{"compound": "α-cristobalite SiO2 cut along the (101) plane and hydroxylated to 4.9 Q³ Si–OH groups per nm²", "system": "etch step (*CH2)2(*O)SiF + HCl(g) → (*CH2)2SiClF + *OH (HCl breaking the Si-O back bond; CH2 in place of two of the site's O neighbours), 1.63 nm² supercell", "method": "RPBE//r²SCAN+rVV10", "remark": "r2SCAN+rVV10 missed its lab check on barriers; a higher saddle may lie on the way; the saddle covers only a later part of the step; the saddle covers only part of the step", "activation energy from the adsorbed state [eV]": 2.23, "TS energy relative to isolated reactants [eV]": 2.07, "reverse activation barrier [eV]": 1.21}
{"compound": "amorphous InGaZnO4 with 6.9 OH per nm²", "system": "surface Ga atom (bonded to 3 O, and to C of the adsorbate; 2.2 Å below the adsorbate-free surface's top heavy atom) beside intact adsorbed CO, coverage 0.86 per nm²", "method": "r²SCAN on r²SCAN+rVV10 geometries", "remark": "one small patch, and a learned potential made the glass; the surface is metastable, as it has a lower form; at best metastable, as a reacted form is lower; a bond of the surface opens", "Bader effective charge of gallium in the ground state [e]": 1.69, "Bader charge on core-ionised Ga, counting the hole's positive charge [e]": 2.02}